Simulation summary

r2SCAN predicts that tetragonal Fr₂NiO₂ in I4/mmm has a lattice parameter a of 4.494 Å and a lattice constant c of 13.83 Å.